Calculated properties

## Ba2Pd3AuGe4 (P-4m2)
r2SCAN results
Ba 5p electron count per atom (filled states): 6.0
occupied Ba 5p band centre relative to EF: -13.22 eV
Pd 4d electron count per atom (filled states): 9.3
occupied Pd 4d band centre relative to EF: -3.23 eV
Au 5d electron count per atom (filled states): 9.6
occupied Au 5d band centre relative to EF: -5.06 eV

## tetragonal K2NbOF5 (I4, no. 79)
r2SCAN results
F 2p electron count per atom (filled states): 5.6
mean energy of the filled fluorine 2p states measured from the valence band edge: -2.08 eV

## triclinic SnH6C2OSF2 (P-1, no. 2)
r2SCAN+rVV10 results
C 2p electron count per atom (filled states): 3.4
mean energy of the filled carbon 2p states measured from the valence band edge: -5.18 eV
O 2p electron count per atom (filled states): 4.8
mean energy of the filled oxygen 2p states measured from the valence band edge: -3.35 eV
S 3p electron count per atom (filled states): 2.7
mean energy of the filled sulfur 3p states measured from the valence band edge: -4.58 eV

## orthorhombic Pt3Au2In8 (Cmmm, no. 65)
r2SCAN results
In 5p electron count per atom (filled states): 2.0
occupied In 5p band centre relative to EF: -3.95 eV

## triclinic C30H24Cl6N4O8Zn2 (P-1, no. 2)
r2SCAN+rVV10 results
N 2p electron count per atom (filled states): 3.2
mean energy of the filled nitrogen 2p states measured from the valence band edge: -5.14 eV
H 1s electron count per atom (filled states): 0.7
mean energy of the filled hydrogen 1s states measured from the valence band edge: -6.31 eV
Zn 3d electron count per atom (filled states): 9.9
mean energy of the filled zinc 3d states measured from the valence band edge: -4.99 eV

## C11H14N2O4S (P21)
r2SCAN+rVV10 results
C 2p electron count per atom (filled states): 2.8
mean energy of the filled carbon 2p states measured from the valence band edge: -5.41 eV
H 1s electron count per atom (filled states): 0.6
mean energy of the filled hydrogen 1s states measured from the valence band edge: -6.47 eV
O 2p electron count per atom (filled states): 4.6
mean energy of the filled oxygen 2p states measured from the valence band edge: -4.52 eV

## hexagonal Ca2PtSi3 (P6/mmm, no. 191)
r2SCAN results
Pt 5d electron count per atom (filled states): 9.2
occupied Pt 5d band centre relative to EF: -3.59 eV
Si 3p electron count per atom (filled states): 3.3
occupied Si 3p band centre relative to EF: -3.12 eV

## orthorhombic Pt2SnSb (Pmma, no. 51)
r2SCAN results
Sb 5s electron count per atom (filled states): 1.7
occupied Sb 5s band centre relative to EF: -9.98 eV
Sb 5p electron count per atom (filled states): 3.2
occupied Sb 5p band centre relative to EF: -4.34 eV